Computed values

BaIrGe3 [P4/nmm], neutral v_Ba defect by DFT (r2SCAN) => total magnetic moment difference (cell with one vacancy minus perfect cell) 0.00 μ_B
YIn2(BO3)3 [C2/c] by hybrid DFT (HSE06) => theoretical energy gap 5.26 eV
Ag8Mn7PoF48 [P1] by r2SCAN+U => mean atomic volume 13.2 Å³ per atom
Ca3SnGe2(BO3)6 [P-1] by DFT (r2SCAN) => mean atomic volume 10.3 Å³ per atom
NaSc2Mg2B6 [P-6m2] by DFT (r2SCAN) => magnetic moment per atom 0.00 μ_B/atom
LuScTi4Ni8Pd10 [P4/mmm], neutral v_Ti defect, μ_Ti at the Ti-rich limit by DFT (r2SCAN) => E_form 3.78 eV
KIn3Cr2V2Cl12 [C2] by DFT (r2SCAN) => modulus of elasticity in shear 15 GPa, Young's modulus 39 GPa
Fe15Rh8B6 [Fm-3m] by DFT (r2SCAN) => magnetic moment per atom 1.61 μ_B/atom